* manganese(II) fluoride (No. 164), start: HSE06: spin-polarised G0W0@HSE06 (with PBE+U's spin-orbit coupling added) fundamental gap from one-shot GW on top of HSE06 including spin–orbit effects 6.94 eV, conduction band edge spin splitting (HSE06+G0W0 with SOC) 0.62 eV, offset of the lowest unoccupied d level above the conduction band edge from HSE06-based G₀W₀ including spin-orbit coupling 2.77 eV
* rhombohedral lanthanum nickel manganite (No. 148), start: HSE06: spin-polarised G0W0@HSE06 (with PBE+U's spin-orbit coupling added) fundamental gap from one-shot GW on top of HSE06 including spin–orbit effects 3.30 eV, conduction band edge spin splitting (HSE06+G0W0 with SOC) 0.82 eV, offset of the lowest unoccupied d level above the conduction band edge from HSE06-based G₀W₀ including spin-orbit coupling 0.00 eV
* FeF2 (Pbca), start: HSE06: spin-polarised G0W0@HSE06 (with PBE+U's spin-orbit coupling added) fundamental gap from one-shot GW on top of HSE06 including spin–orbit effects 5.58 eV, conduction band edge spin splitting (HSE06+G0W0 with SOC) 0.00 eV, offset of the lowest unoccupied d level above the conduction band edge from HSE06-based G₀W₀ including spin-orbit coupling 1.56 eV
* CdMnO2 (C2/m), start: HSE06: spin-polarised G0W0@HSE06 (with PBE+U's spin-orbit coupling added) fundamental gap from one-shot GW on top of HSE06 including spin–orbit effects 1.76 eV, conduction band edge spin splitting (HSE06+G0W0 with SOC) 0.00 eV, offset of the lowest unoccupied d level above the conduction band edge from HSE06-based G₀W₀ including spin-orbit coupling 4.68 eV